Simulation summary

Formula, System, Method, Remark, Average BEC of Nd along a [e], Average Born effective charge of Nd along the b axis [e], Average Born effective charge of Nd along the c axis [e], Average BEC of Ba along a [e], Average Born effective charge of Ba along the b axis [e], Average Born effective charge of Ba along the c axis [e]
BaZrO3 perovskite (2 Nd_Ba + 1 Ba vacancy per 8 f.u.), "most stable configuration found, relaxed to zero stress, Pmm2, apc ≤ bpc ≤ cpc", PBEsol on r2SCAN+rVV10 geometries, not checked against measurements, 3.97, 3.97, 3.95, 2.67, 2.73, 2.76